Calculated properties

DFT-PBE run on MnFeCo3Ni3 [R-3m], +0.8% biaxial strain in the (0001) plane finished: electronic DOS in a window of about ±0.2 eV centered on the Fermi energy = 1.164 states/eV per atom, spin polarization near the Fermi level = -15.22 %, max. atomic spin moment m_s = 2.759 μ_B
DFT-r2SCAN run on B2NP [No. 160] finished: m_h* (harmonic average over directions) = 0.286 m_e
DFT-PBE run on IrTiSr2S6 [No. 87], at p = 3 GPa finished: volume strain ε_V = -3.540 %
GW (G0W0 from PBE) run on zinc-blende ZnO finished: theoretical E_gap = 1.7 eV [lab value: band gap = 3.27 eV (zinc blende)]
DFT-PBEsol run on NbMnSi [P-62m], +3% biaxial strain in the (0001) plane finished: magnetization M = 0.2 Bohr magnetons per atom
PBE+D3 run on rhombohedral CsGeBr3 [No. 160] finished: m_e* = 0.19 m_e
PBE+D3(BJ) run on Mo2S2SeTe [No. 156], +2.4% equibiaxial strain in (0001) finished: volume per atom = 20 Å^3/atom
DFT-PBEsol run on Au [Fm-3m] finished: electronic DOS in a window of about ±0.2 eV centered on the Fermi energy = 0.285 states/eV per atom, average band velocity magnitude at E_F = 13.35 10⁵ m/s, Drude plasma energy ħω_p averaged over directions = 8.891 eV, directionally averaged resistivity–mean free path product = 8.439 10⁻¹⁶ Ω m² [lab value: plasma energy = 8.7 eV]
Stillinger-Weber (force field) run on CdZn4S4Se [R3m], -3.6% uniaxial strain along [11-20] finished: volume per atom = 21 Å^3/atom
PET-OMat-S (machine-learned potential) run on Nb2CuRu [No. 123] finished: volume per atom = 16 Å^3/atom
DFT-PBE run on InCd2Ag4Pd [No. 166], at p = 1.5 GPa finished: electronic DOS in a window of about ±0.2 eV centered on the Fermi energy = 0.288 states/eV per atom
PET-MAD-S 1.6 (machine-learned potential) run on ordered CdS0.5Se0.5 [No. 156] finished: lowest q = 0 optical phonon frequency ν_opt (minus sign if imaginary) = 31.67 cm^-1
DFT-r2SCAN run on ZrCs2Br3I3 [No. 160], +2% equibiaxial strain in (0001) (remark: doubtful) finished: m_e* = 1.64 m_e
DFT-PBE run on HgZn2Te3 [No. 44] (remark: doubtful: the gap is so narrow that the bands may be inverted) finished: m_e* = 0.03 m_e
SevenNet-0 (machine-learned potential) run on NiPt7Ge2Si6 [No. 6], +1.6% [100] uniaxial strain finished: strain energy = 0.887 meV per atom, uniaxial normal stress (compression negative) = 1.157 GPa
HSE06@PBE run on Al2PAs [P3m1], +2% biaxial strain in the (0001) plane finished: theoretical E_gap = 2.0 eV
HSE06@PBE run on ZnSiO3 ilmenite finished: theoretical E_gap = 5.5 eV
DFT-PBE run on NbKO2S [No. 99] finished: formation energy per atom = -2.0 eV/atom
PET-OMat-S (machine-learned potential) run on Fe3Co7 [No. 156] finished: K_0 = 99 GPa
DFT-PBEsol run on Zr [Ibam] finished: mass per unit volume = 6.775 g/cc, average nearest-neighbor distance = 2.970 Å, lattice constant a = 5.317 Å, b lattice parameter = 8.221 Å, c-axis length = 6.138 Å, minimum nearest-neighbour distance for Zr = 2.921 Å [lab value: Zr (hcp, P63/mmc): density = 6.49 g/cm³ (298 K)]
PET-OMat-S (machine-learned potential) run on TeCr3O8 [Pm] (remark: without LO-TO splitting) finished: highest-frequency Γ mode without LO–TO splitting = 702 cm^-1
PBE+D3(BJ) run on In2Cu [No. 164], at p = 2 GPa finished: volume per atom = 20 Å^3/atom
DFT-r2SCAN run on ordered In0.5Al0.5Sb [No. 160], -3% [0001] uniaxial strain finished: theoretical E_gap = 0.8 eV
WC run on TiGeO4 [No. 216] finished: theoretical lowest direct band-gap energy E_dir = 4.465 eV